Compound & System & Functional & Remark & Result \\
\hline
a-GeO₂ & reaction Ge-O + HF → Ge-F + H-O of one molecule with one Ge-O bond, at the saddle point for breaking one 1.73 Å bond between the attacked Ge (bonded to 4 O) and the leaving O (bonded to 2 Ge, bond angle 130°), selected for its low transition state & r²SCAN+rVV10 & a learned potential made the glass; other bonds change too; the attacked bond doesn't fully break & atoms-in-molecules (AIM) charge on the Ge undergoing attack 2.50 e; Bader charge q(O) of the leaving atom -1.31 e; Bader charge of the fluorine from the molecule -0.76 e; QTAIM charge of the transferred H atom 0.70 e \\
amorphous GeS2 & reaction Ge-S + H2O → Ge-OH + H-S of one molecule with one Ge-S bond, at one 2.14 Å bond picked for a low transition state and for a low product, with the attacked Ge bonded to 3 S, and the leaving S to 2 Ge at an angle of 100° to the bond, at the transition state & r²SCAN+rVV10 & a learned potential made the glass; the attacked bond doesn't fully break & atoms-in-molecules (AIM) charge on the Ge undergoing attack 1.59 e; Bader charge q(S) of the leaving atom -0.63 e; Bader charge of the oxygen from the molecule -1.21 e; QTAIM charge of the transferred H atom 0.40 e \\